Q: What does r²SCAN give for a Ga atom (bonded to 4 O; 3.74 Å from the defect) at an O vacancy holding two H (charge +2; as one H on metal and a hydroxyl; the missing O was bonded to 3 Ga; nearest metals Ga at 1.9 Å, Ga at 1.9 Å, Ga at 3.1 Å, Ga at 3.8 Å and Ga at 3.9 Å) in a-InGaO (In:Ga = 1:5) (remark: such values missed their lab check; a learned potential made the glass)?
A: The ⁷¹Ga quadrupole coupling constant (C_Q) is 32.0 MHz and the quadrupolar asymmetry parameter η<sub>Q</sub> is 0.55.

Q: What does LAK on r²SCAN geometries give for a Ga atom (bonded to 4 O; to 5 O without the defect; 3.49 Å from the defect) at an O vacancy (charge +2; the missing O was bonded to 2 Ga and 1 Zn; nearest metals Zn at 1.8 Å, Ga at 2.1 Å, Ga at 2.6 Å, Zn at 3.0 Å and Ga at 3.3 Å) in a-GaZnO (Ga:Zn = 2:1) (remark: such values missed their lab check; a learned potential made the glass; the sign means little, as η is near 1)?
A: The ⁷¹Ga quadrupole coupling constant (C_Q) is -16.2 MHz.